{"compound": "SnGeRhVTe6", "system": "sheet, +1.2% biaxial strain in its plane", "method": "HSE06", "theoretical electronic band gap [eV]": 1.09}
{"compound": "L10-ordered MnGa", "system": "at 9 GPa", "method": "PBE", "net spin moment [Bohr magnetons per atom]": 1.20}
{"compound": "In₄Te₂SeS", "space_group": "P3m1", "system": "+0.75% biaxial strain in the (0001) plane", "method": "PBE+D3(BJ)", "lattice strain Δd/d_0 of the (0001) planes [%]": -0.591}
{"compound": "diamond (C)", "system": "-1.5% biaxial strain in the (111) plane", "experimental value": "unstrained C (diamond, Fd-3m): band gap = 5.5 eV (298 K)", "method": "PBE", "theoretical electronic band gap [eV]": 4.15}